Computed values

1. H-covered 4H-SiC(000-1) with bilayer steps, reaction SiH2(g) + H* → SiH3* (insertion in a surface bond) at a surface Si atom at a step's edge, 2.62 nm² cell: transition-state theory on ωB97M-V//r²SCAN+rVV10 (remark: not checked against measurements) log10 of the rate constant of crossing the barrier in s⁻¹ (from the adsorbed state, 1100 °C) 11.4, log10 of the rate constant of crossing the barrier in s⁻¹ (from the adsorbed state, 1350 °C) 11.6, log10 of the rate constant of crossing the barrier in s⁻¹ (from the adsorbed state, 1600 °C) 11.8
2. otherwise H-covered Si(110), reaction GeH3Cl(g) → GeH3* + Cl* (dissociative adsorption) at two bonded surface atoms (bare Si and bare Si), 1.25 nm² cell: transition-state theory on HSE06-D3(BJ)//r²SCAN+rVV10 (remark: r2SCAN+rVV10 missed its lab check on barriers) log10 of the rate constant of crossing the barrier in s⁻¹ (from the adsorbed state, 1000 °C) 12.0
3. otherwise H-covered Si(001)-2×1, reaction Ge2H6(g) → Ge2H5* + H* (dissociative adsorption) at the two atoms of one dimer (bare Ge and bare Ge), 2.36 nm² cell: transition-state theory on r²SCAN+rVV10 (remark: this method missed its lab check on barriers) log10 of the rate constant of crossing the barrier in s⁻¹ (from the adsorbed state, 800 °C) 10.1, log10 of the rate constant of crossing the barrier in s⁻¹ (from the adsorbed state, 1000 °C) 10.4
4. amorphous SiO2 surface with a coverage of 4.1 OH/nm², etch step (*O)SiCl3 + HCl(g) + H2O(g) → *OH + H2O(g) + SiCl4(g) (HCl breaking the last Si-O back bond, with H2O as the proton's relay; once the site has reacted with 2 HCl), central Si with r(Si–O) = 1.61 Å and r(Si–Cl) = 2.01, 2.03, 2.04 Å before reaction, scissile bond 1.61 Å, A_cell = 1.45 nm²: transition-state theory on HSE06-D3(BJ)//r²SCAN+rVV10 with a CCSD(T) cluster correction (remark: r2SCAN+rVV10 missed its lab check on barriers; a proton is already shared or passed in the adsorbed state; one patch of a glass that a learned potential made; one site of one small amorphous model; the products lie above the transition state; the surface is metastable, as it has a lower form) log10 of the rate constant of crossing the barrier in s⁻¹ (from the adsorbed state, 25 °C) -10.9, log10 of the rate constant of crossing the barrier in s⁻¹ (from the adsorbed state, 250 °C) -1.1, log10 of the rate constant of crossing the barrier in s⁻¹ (from the adsorbed state, 600 °C) 4.2
5. clean Si(001)-2×1, with one Ga atom in the nearest like top site that isn't bonded to the site, reaction SiH2Cl2(g) → SiHCl2* + H* (dissociative adsorption) at the two atoms of one dimer (bare Si and bare Si), 2.36 nm² cell: transition-state theory on rev-vdW-DF2//r²SCAN+rVV10 (remark: r2SCAN+rVV10 missed its lab check on barriers) log10 of the rate constant of crossing the barrier in s⁻¹ (from the adsorbed state, 800 °C) 9.9, log10 of the rate constant of crossing the barrier in s⁻¹ (from the adsorbed state, 1000 °C) 10.2
6. Ti(0001) + 0.8 F nm⁻² (terrace), etch step *Ti + *F → TiF(g) (the Ti is an adatom, and takes F from the terrace), 1.19 nm² supercell: transition-state theory on RPBE//r²SCAN+rVV10 (remark: not checked against measurements; a higher saddle may lie on the way; its electronic state is in doubt; r2SCAN+rVV10's magnetism here may be an artefact; the products lie above the transition state) log10 of the rate constant of crossing the barrier in s⁻¹ (25 °C) 5.5, log10 of the rate constant of crossing the barrier in s⁻¹ (250 °C) 8.6, log10 of the rate constant of crossing the barrier in s⁻¹ (600 °C) 10.2
7. bare Rh(111), reaction WCl5 → WCl4* + Cl* (dissociative adsorption), 0.99 nm² cell: transition-state theory on r²SCAN+rVV10 (remark: this method missed its lab check on barriers; r2SCAN+rVV10's magnetism here may be an artefact) log10 of the rate constant of crossing the barrier in s⁻¹ (from the adsorbed state, 100 °C) 10.5, log10 of the rate constant of crossing the barrier in s⁻¹ (from the adsorbed state, 200 °C) 11.0, log10 of the rate constant of crossing the barrier in s⁻¹ (from the adsorbed state, 300 °C) 11.3, log10 of the rate constant of crossing the barrier in s⁻¹ (from the adsorbed state, 400 °C) 11.5
8. Ag(111) with 0.9 Br per nm² on its terrace, etch step *AgBr + *Br → AgBr2(g) (the Ag is an adatom, and takes Br from the terrace), 1.15 nm² cell: transition-state theory on rev-vdW-DF2//r²SCAN+rVV10 (remark: not checked against measurements; the products lie above the transition state) log10 of the rate constant of crossing the barrier in s⁻¹ (25 °C) 11.4, log10 of the rate constant of crossing the barrier in s⁻¹ (250 °C) 11.8, log10 of the rate constant of crossing the barrier in s⁻¹ (600 °C) 12.1